| crystal | space group | system | theory | remark | result |
|---|---|---|---|---|---|
| gas-phase protolysis ScCp2Cl + HCOOH → Sc(HCOO)CpCl + CpH | - | - | r2SCAN-D4//ωB97X-D3(BJ) | the same calculation in ωB97M-V missed its lab check on transition metals' reaction enthalpies | heat of reaction ΔH at 298 K -43.4 kJ mol⁻¹ |
| vanadium aluminium carbide (V2AlC) | #194 | vacancy-mediated migration of Fe, on Al's site, paired with a vacancy of Al | PBEsol on r2SCAN geometries | not checked against measurements; activation energies built on it missed their lab check | migration energy in the (001) plane 0.94 eV; highest transition-state energy among the impurity hops, referenced to the ground-state impurity–vacancy complex 0.94 eV |
| clean RuAl(110) surface | - | surface Ru atom (bonded to H, 6 Al and 4 Ru, and to C and Ru of the adsorbate; 0.2 Å above the adsorbate-free surface's top heavy atom) beside intact adsorbed (2,4-dimethylpentadienyl)(ethylcyclopentadienyl)ruthenium, coverage 1.00 per nm² | r2SCAN+rVV10 | partly dissociated, with a bond stretched by over 18% | d(Ru–Ru) to the adsorbate 2.75 Å |
| hydroxylated monoclinic ZrO2(-111), with 4.5 bridging OH per nm² | - | band of the Hf-Cl stretch of Cl bonded to Hf (one mode per cell) at the reacting site after the step O-HfCl3* + H2O → O-HfCl2(OH)* + HCl (earlier: HfCl4 binds at O-H and loses Cl as HCl), 1.3 nm² cell | r2SCAN+rVV10 | not checked against measurements; the product may have lower forms; less sure, as it couples to atoms that were held | integrated IR absorption intensity per cell, polarised along the surface normal 13 km/mol |
| monoclinic hafnium(IV) oxide | #14 | H–S defect pair (H_{i}–S_{O}), in its lowest form at each charge | HSE06 | not checked against measurements | ΔV_rel (q = -1, E_F = E_V) 6.3 Å^3; trace of the relaxation volume tensor for q = -1, E_F at the CBM 6.2 Å^3; sensitivity of the defect formation energy to biaxial tensile strain in the (001) plane, charge state -1, electron chemical potential at the VBM -313 meV/%; ∂E_form/∂ε for [100] uniaxial loading with free lateral relaxation, tensile strain positive, charge -1, Fermi energy at the VBM -92 meV/% |
| hydroxylated α-cristobalite SiO2(101) (single silanols, 4.9 OH/nm²) | - | C atom (in C4H13N2O3Si; bonded to 2 H, N and O) of the adsorbed product of the step O-SiH(NMe2)2* + O3 → O-SiH(NMe2)(NMeCH2-OOOH)* (earlier: SiH(NMe2)3 binds at O-H and loses NMe2 as HNMe2), coverage 0.61 per nm² | PBEsol ΔSCF on r2SCAN+rVV10 geometries | not checked against measurements; the product may have lower forms | C 1s binding energy shift with respect to C bound to 3 H and one N in gaseous tris(dimethylamino)silane 1.74 eV |
| β-trisilicon tetranitride | - | interstitial Ta atom (Ta_{i}), net spin 1 μB at charge 0 and 0 μB at charge -1, in a metastable form at charge -1 | DD-r2SCAN | one charge is never the lowest (negative U) | (-/0) thermodynamic transition level above the valence band edge 5.96 eV; (-/0) thermodynamic transition level below the conduction band edge 0.99 eV |
| ordered Hf0.5Zr0.5O2 | #7 | Ti–F defect pair (TiHf–FO), polar orthorhombic phase, Hf and Zr in alternate (001) planes, charge +1, on the O site with 2 Hf at 2.04 to 2.13 Å and 1 Zr at 2.17 Å, atom: Hf with 6 O at 2.09 to 2.21 Å and 1 F at 2.11 Å, 2.1 Å from the defect | r2SCAN ΔSCF | such values missed their lab check, which had only other elements; the frozen core may make Hf's shifts 10 to 20% too large | Hf 4f core-electron binding energy shift (ΔCEBE) relative to the pristine lattice 0.39 eV; initial-state component of the hafnium 4f XPS chemical shift, referenced to the defect-free host 0.35 eV; final-state contribution to the Hf 4f core-level shift relative to the perfect crystal 0.04 eV |
| the aqueous cleavage of the Ge-O bond of Ge(OH)3-OGe(OH)3 (a cluster model of GeO2) by water | - | no further explicit waters, etchant at 1 mol/L, an alternative to the lowest path found, associative path | ωB97M-V/SMD//B3LYP-D4 | this method missed its lab check | Gibbs free energy of activation ΔG‡ at 25 °C for the greatest climb from the reactants or any previously reached minimum 106.9 kJ mol⁻¹ |
| MoF(ads) → Mo(ads) + F(ads) on Mo3Si(110) (Si termination) with 5.9 F nm⁻² preadsorbed | - | 1.35 nm² cell | harmonic transition-state theory on RPBE//rev-vdW-DF2 | the layer rearranges into a higher form than its reference, and a lower one may exist; the barrier may be too high, as the path starts above the reactants' lowest state; may be too fast, as any rise to the separated fragments isn't counted | log10 of the rate constant of the forward reaction in s⁻¹ at 200 °C -1.9; log10 of the rate constant of the forward reaction in s⁻¹ at 300 °C 0.5; log10 of the rate constant of the forward reaction in s⁻¹ at 400 °C 2.3 |
| hexagonal La2O3 | P-3m1 | Pt migration by the interstitial mechanism, path: the lowest for long-range travel within one plane, charge +2 | r²SCAN | not checked against measurements | migration energy barrier 1.89 eV |
| corundum (aluminum(III) oxide) | - | O–Hf defect pair (O_{i}–Hf_{Al}), charge 0, spin 1/2, about C1 symmetry, nucleus: O with 2 O at 1.88 to 2.12 Å, 2 Al at 1.89 to 1.91 Å and 1 Hf at 2.08 Å, part of the defect, 1.88 Å from the atom with the most spin | PBEsol on HSE06 geometries | this charge is never the stable one | ¹⁷O A_iso -92.1 MHz; uniaxial hyperfine constant b of the oxygen-17 nucleus (A∥ = a + 2b) -65.8 MHz; electric quadrupole interaction constant eQV_zz/h of O-17 -5.67 MHz; ∫(ρ↑ − ρ↓) dV over the atom's Voronoi cell 0.390 electrons |
| Al_3 cluster on the clean GaN(10-10) surface | - | lowest form found, unreacted with the surface | PBEsol | the same calculation in r2SCAN+rVV10 missed its lab check; the intact adatom is only metastable | average adatom–adatom binding energy per atom of the cluster, isolated-adatom reference (positive = attractive) 0.52 eV; reaction energy for cluster(N) → cluster(N−1) + isolated adatom, all adsorbed 0.75 eV |
| Al(CH3)2ClI adsorbed on Al/Cu-terminated θ-CuAl2(101) | - | - | r2SCAN+rVV10//rev-vdW-DF2 | the same calculation in rev-vdW-DF2 missed its lab check | formation energy (reference states: Al(s), CH4(g), HCl(g), HI(g), H2(g)) -2.55 eV |
| amorphous ternary oxide containing indium and zinc in a mole ratio of 1 to 1 | - | In atom (with a share of the trapped electrons; neighbours O at 2.07, 2.15, 2.31 and 2.58 Å; nearest metal In at 2.67 Å; 2.65 Å from the defect) at interstitial H (charge -1; as a hydroxyl; nearest metals In at 2.6 Å, Zn at 2.6 Å, In at 2.6 Å, In at 2.9 Å and Zn at 2.9 Å) | LAK on r2SCAN geometries | such values missed their lab check, which had only other elements; a learned potential made the glass; metals trap two of the electrons, and in HSE06 such forms are almost never as stable as charge +1; includes a lasting rearrangement of the glass | indium-115 quadrupolar coupling C_Q -380 MHz; electric field gradient asymmetry parameter 0.79 |
| sinoite (disilicon dinitride oxide) | - | Co at the Si position (CoSi), net spin 6 μB at charge +1 and 5 μB at charge 0 | HSE06 | such energies were too low in their lab check | vertical emission energy for radiative capture of an electron by the defect in charge state +1 5.68 eV; E_opt (vertical), hole photoionization to the valence band from charge +1 0.92 eV |